Calculated properties

Calculations on IrCo (I41/amd) with PBEsol+DMFT yield a largest lasting moment of a d shell in the paramagnet of 0.400 μB and a largest instantaneous moment of a d shell of 1.533 μB. With SevenNet-l3i5 (machine-learned potential), we obtain for the (110) surface plane of InNiSb (F-43m) (6.6 Å slab) a surface energy of 0.61 J/m2. Calculations on the Ba_La defect (next to 4 Pd and 8 Si) in La2PdSi3 (Fmmm) (substitution level 1/8) with r2SCAN meta-GGA yield a substitution energy of 1.23 eV. Calculations on a (001) surface slab of MgZrSn (ca. 8 Å thick, in the ordered crystal's own setting) with HSE06 hybrid DFT yield a computed band gap of 0.00 eV. With DFT-LDA, we obtain for a neutral I vacancy (site 1 of 2) in Sr2TlInI6 (R3) (30-atom cell) a net spin moment of the cell of 1 μB and a largest spin moment on one atom of 0.376 μB. With HSE06 hybrid DFT, we obtain for Sr substituting for Ba in BaYBSe4 (P21/m) (1 in 8) a substitution energy of 0.46 eV. With r²SCAN+D4, we obtain for Cu9Al4 (P-43m) a density of states within about 0.4 eV of the Fermi level of 0.174 states/eV per atom. With DFT (PBEsol), we obtain for the S_O defect (next to 1 Sc and 2 Ta) in scandium tantalate (ScTaO4) (P21/c) (substitution level 1/24) a computed widest gap near the Fermi level of 2.244 eV and a computed gap between filled and empty levels of 2.244 eV. Calculations on the (110) surface of MgYPdAg (F-43m) (12.0 Å film) with r2SCAN meta-GGA yield a work function of 3.36 eV. Calculations on a (010) surface slab of Sc6Zn5Sn (parent-cubic {110} orientation, thickness of about 7 Å, with replacement of the outermost scandium by zirconium) with DFT (PBEsol) yield a mean distance to the nearest neighbour of 2.864 Å, a height between the outermost atoms of 4.845 Å and a distance from a replaced site to the nearest atom of the rest of the film of 2.838 Å. With PBEsol+SOC, we obtain for the (001) surface plane of MoInO4 (P21/c) (3.6 Å slab) a surface energy of 0.77 J/m2. Calculations on CsNa2SbSe4 (I-42m) with B3PW91 yield a computed widest gap near the Fermi level of 3.034 eV and a computed gap between filled and empty levels of 3.034 eV.